Computed values

| Crystal | Case | Method | H···F separation in the bond undergoing cleavage [angstrom] | Mayer bond order of the breaking H–F bond | Si···N separation in the bond undergoing cleavage [angstrom] | Mayer bond order of the breaking Si–N bond | Bond-forming H···N distance [angstrom] | Mayer's bond order for the nascent hydrogen-nitrogen bond |
|---|---|---|---|---|---|---|---|---|
| gas-phase TS connecting the reactants HF and Si(NH2)4 with the products NH3 and SiF(NH2)3 | singlet path; second reactant: a molecular model of an amino group; surface modeled: silicon nitride | ωB97X-D3(BJ) | 1.37 | 0.28 | 1.86 | 0.81 | 1.12 | 0.72 |